PBEsol gives MgInAlSe₃S in P1 a direction-averaged optical dielectric constant of 5.934 and a long-wavelength refractive index n∞ averaged over polarisation directions of 2.436.
PBEsol gives Ca₃AlGaAs₄ in C2 (remark: doubtful) a direction-averaged optical dielectric constant of 11.00 and a long-wavelength refractive index n∞ averaged over polarisation directions of 3.316.